According to ωB97M-V/SMD//B3LYP-D4, the wet-etch step in which H₂SO₄ in water breaks the Hf-O bond of the HfO₂ cluster model Hf(OH)₃-OHf(OH)₃ (3 further explicit waters, etchant at 1 mol/L, its parts already together, a path on which the metal first binds the new group) (remark: this method missed its lab check; includes the metal's uptake of water; the metal may hold too few waters; forms with a further bridge, which can be much lower, were left out) has a relative electronic energy of the pre-reactive complex (separated reactants set to zero) of -224.5 kJ mol⁻¹, an electronic energy change from the separated reactants to the first transition state (forming the Hf-O bond) of -205.1 kJ mol⁻¹, an electronic energy of INT1 (scissile bond intact, new group other than water bound to the metal) relative to the isolated reactants of -270.2 kJ mol⁻¹, an electronic energy of the second transition state (hydrogen transfer) with respect to the isolated reactants of -219.7 kJ mol⁻¹, an IM2 electronic energy vs. isolated reactants (non-water ligand added to metal, target bond unbroken) of -225.5 kJ mol⁻¹ and an electronic energy of the third saddle point (Hf-O breaking) relative to the separated-reactant limit of -211.8 kJ mol⁻¹.

At the r²SCAN level, the F–F complex (F_O–F_O) in alpha-aluminum oxide [No. 167] (in its lowest form at each charge) (remark: the pair may not be bound; its two charges lie on unlike sites or axes; not checked against measurements) shows a transition level ε(+2/0) measured from the VBM of 5.88 eV, a d(ET − EV)/dp, +2/0 level of 19 meV/GPa and a ∂(E_CBM − ε(+2/0))/∂P of 30 meV/GPa.

According to transition-state theory on rev-vdW-DF2//r2SCAN+rVV10, the ligand transfer F* + SiCl4 → Cl* + SiFCl3, which hands Cl to a top Hf atom (originally bonded to 6 F) on amorphous HfOF2 (1.39 nm² cell) (remark: r2SCAN+rVV10 missed its lab check on barriers; a higher saddle may lie on the way; one site of one small amorphous model) has a log10 of the rate of passing over the activation barrier in s⁻¹ per available site, gas reactant at 1 Torr, 150 °C of -6.1, a log10 of the rate of passing over the activation barrier in s⁻¹ per available site, gas reactant at 1 Torr, 250 °C of -4.8, a log10 of the rate of passing over the activation barrier in s⁻¹ per available site, gas reactant at 1 Torr, 350 °C of -3.8, a log10 of the first-order rate constant in s⁻¹ for reaction of the adsorbed reactant at 150 °C of 0.9, a log10 of the first-order rate constant in s⁻¹ for reaction of the adsorbed reactant at 250 °C of 3.1 and a log10 of the first-order rate constant in s⁻¹ for reaction of the adsorbed reactant at 350 °C of 4.5.

According to harmonic transition-state theory on RPBE//rev-vdW-DF2, SiH₃SiH₂* dissociation into SiH₃* and SiH₂* on Ru(0001) has a log10 of the reverse rate constant in s⁻¹ at 300 °C, per site at unit coverages of 8.1.

At the r²SCAN level, H in an interstitial position (Hᵢ) in titanium disilicide (TiSi₂) [No. 63] (another low site, H next to 2 Si and 3 Ti, 1.77 Å from the nearest ideal Si site) (remark: rough, from a coarse k-mesh) shows an Ω_rel of 2.0 Å3.

At the a collision-limit estimate on CCSD(T)//PBE0-D3(BJ) level, the gas-phase reaction Ni(MeCp)(allyl) → Ni(MeCp) + allyl (remark: not checked against measurements; a large T1 diagnostic; the program warned about an electronic state) shows an upper limit of log10 k∞ (k∞ in s⁻¹) at 200 °C of -20.4, an upper limit of log10 k∞ (k∞ in s⁻¹) at 300 °C of -13.3 and an upper limit of log10 k∞ (k∞ in s⁻¹) at 400 °C of -8.4.

According to r2SCAN on r2SCAN+rVV10 geometries, a C atom (in C5HF6O2; bonded to O and 2 C; one of 2 alike) of reacted hexafluoroacetylacetone (enol) (split into C5HF6O2 (on Ti) and H (on O)) on bare anatase TiO2(101) (coverage 0.86 per nm²) (remark: other products may be lower; less sure, as electrons probably drifted into a level that the hole pulls down) has a C Bader charge (core-hole state, incl. hole charge) of -0.27 e and a Bader electron gain ΔN of the adsorbate in response to core ionization (overestimates the transferred charge) of 0.21.

According to ωB97M-V//r2SCAN+rVV10, the reaction Ni* + 2 CH3OH(g) → Ni vacancy holding 2 H + Ni(OCH3)2(g) at a top Ni atom (originally bonded to 5 O) on NiO (100) surface, no adsorbates (1.38 nm² cell) (remark: r2SCAN+rVV10 missed its lab check on which materials etch) has an overall reaction energy, normalized per atom removed of 2.42 eV.